Simulation summary

[rev-vdW-DF2] splitting of surface-bound MoO(NH)(OH) into surface-bound MoO(OH)N and one hydrogen adatom on the (001) face of beta-Mo₂N terminated by molybdenum and nitrogen: transition-state N–H bond length for the bond being broken = 1.41 angstrom, imaginary frequency of the transition state (magnitude, rigid slab) = 1252 cm⁻¹, net Bader charge of the adsorbate at the transition state = -1.20 e, ZPE(TS) − ZPE(reactant state) = -0.16 eV
[rev-vdW-DF2] the reaction HN(CH3)2* → N(CH3)2* + H* on Si-terminated Mo5Si3(110): transition-state N–H bond length for the bond being broken = 1.49 angstrom, imaginary frequency of the transition state (magnitude, rigid slab) = 1171 cm⁻¹, net Bader charge of the adsorbate at the transition state = -0.63 e, ZPE(TS) − ZPE(reactant state) = -0.21 eV
[rev-vdW-DF2] the reaction acac* + NH3* → Hacac* + NH2* on Ru(10-11), Hacac: acetylacetone (enol), acac: acetylacetonate: transition-state N–H bond length for the bond being broken = 1.88 angstrom, O-H bond length in the transition state (forming bond) = 1.02 angstrom, imaginary frequency of the transition state (magnitude, rigid slab) = 235 cm⁻¹, net Bader charge of the adsorbate at the transition state = -1.02 e, ZPE(TS) − ZPE(reactant state) = -0.05 eV
[rev-vdW-DF2] reaction NH* → H* + N* on Sc/Si-terminated ScSi(010) (axes c < a < b): transition-state N–H bond length for the bond being broken = 1.50 angstrom, imaginary frequency of the transition state (magnitude, rigid slab) = 1425 cm⁻¹, net Bader charge of the adsorbate at the transition state = -1.97 e, ZPE(TS) − ZPE(reactant state) = -0.19 eV
[rev-vdW-DF2] the reaction (CH3)3CNH* → (CH3)3CN* + H* on Si-terminated tetragonal MoSi2(112): transition-state N–H bond length for the bond being broken = 1.59 angstrom, imaginary frequency of the transition state (magnitude, rigid slab) = 1090 cm⁻¹, net Bader charge of the adsorbate at the transition state = -1.23 e, ZPE(TS) − ZPE(reactant state) = -0.19 eV
[rev-vdW-DF2] reaction Ti(CH3CH(CH3)O)2(NH)* → Ti(CH3CH(CH3)O)2N* + H* on N/Ti-terminated TiN(100): transition-state N–H bond length for the bond being broken = 1.39 angstrom, imaginary frequency of the transition state (magnitude, rigid slab) = 1415 cm⁻¹, net Bader charge of the adsorbate at the transition state = -0.44 e, ZPE(TS) − ZPE(reactant state) = -0.10 eV
[rev-vdW-DF2] the reaction CNH2* → CNH* + H* on Hf/N-terminated HfN(100) (remark: the program warned about an electronic state): transition-state N–H bond length for the bond being broken = 1.29 angstrom, imaginary frequency of the transition state (magnitude, rigid slab) = 972 cm⁻¹, net Bader charge of the adsorbate at the transition state = -1.15 e, ZPE(TS) − ZPE(reactant state) = -0.19 eV
[rev-vdW-DF2] N₂H₄(ads) → NH₂NH(ads) + H(ads) on Rh(111) at a CH₂CHCH₂ precoverage of 2.0 nm⁻², 1.01 nm² surface supercell: transition-state N–H bond length for the bond being broken = 1.55 angstrom, imaginary frequency of the transition state (magnitude, rigid slab) = 848 cm⁻¹, net Bader charge of the adsorbate at the transition state = -0.04 e, ZPE(TS) − ZPE(reactant state) = -0.22 eV
[rev-vdW-DF2] bond-breaking step that turns adsorbed CHNH₂ into adsorbed CHNH plus hydrogen adatom on Al/Sc-terminated Al₃Sc(111): transition-state N–H bond length for the bond being broken = 1.45 angstrom, imaginary frequency of the transition state (magnitude, rigid slab) = 1312 cm⁻¹, net Bader charge of the adsorbate at the transition state = -1.69 e, ZPE(TS) − ZPE(reactant state) = -0.22 eV
[rev-vdW-DF2] NH₃* dissociation to NH₂* + H* over ε-TaN(101̄1) with N termination: transition-state N–H bond length for the bond being broken = 1.40 angstrom, imaginary frequency of the transition state (magnitude, rigid slab) = 1426 cm⁻¹, net Bader charge of the adsorbate at the transition state = -0.06 e, ZPE(TS) − ZPE(reactant state) = -0.16 eV
[rev-vdW-DF2] surface reaction NH₃(ads) + O(ads) → NH₂(ads) + OH(ads) on Mo(111): transition-state N–H bond length for the bond being broken = 1.42 angstrom, H-O bond length in the transition state (forming bond) = 1.13 angstrom, imaginary frequency of the transition state (magnitude, rigid slab) = 621 cm⁻¹, net Bader charge of the adsorbate at the transition state = -1.08 e, ZPE(TS) − ZPE(reactant state) = -0.14 eV
[rev-vdW-DF2] bond-breaking step that turns adsorbed CH₃NHCHCH into adsorbed CH₃NCHCH plus hydrogen adatom on Co/Si-terminated CoSi(100): transition-state N–H bond length for the bond being broken = 1.47 angstrom, imaginary frequency of the transition state (magnitude, rigid slab) = 1088 cm⁻¹, net Bader charge of the adsorbate at the transition state = -0.88 e, ZPE(TS) − ZPE(reactant state) = -0.17 eV